First-principles data

TaNb4VC3 (P1) / HSE06 / density of states within about 0.4 eV of the Fermi level: 0.295 states/eV per atom
RuFeIr6 (P4/mmm), Os_Fe defect, 1 out of 4 / OFR2 / density of states within about 0.4 eV of the Fermi level: 0.930 states/eV per atom / spin polarisation near the Fermi level: 3.94 % / net spin moment of the cell: 3.038 μB / largest spin moment on one atom: 2.950 μB